In-doped, O-deficient anatase TiO2 (2 In_Ti + 1 V_O in 24 f.u.) (lowest arrangement found, stress-free, space group Pmm2, the ideal anatase cell's axes a ≤ b) was studied in PBEsol on r²SCAN+rVV10 geometries (remark: not checked against measurements), where its average Born effective charge of Ti along the a axis equals 6.41 e, its average Z*_bb(Ti) equals 6.11 e, its average Born effective charge of Ti along the c axis equals 5.54 e, its average Born effective charge of In along the a axis equals 3.86 e, its average Z*_bb(In) equals 3.29 e and its average Born effective charge of In along the c axis equals 4.02 e.